Computed values

Na2NiCrF7 (Imma), neutral F vacancy (next to 1 Cr and 1 Ni), 44-atom cell, from the pure elements by HSE06 (remark: not the ground state; doubtful: it includes the strain energy of another functional's geometry) -> defect formation enthalpy ΔHf 5.55 eV
Ti3TaCo8 (R3m), neutral Co vacancy (site 4 of 4), 36-atom cell, from the pure elements by PET-OMat-S (machine-learned potential) -> defect formation enthalpy ΔHf 1.70 eV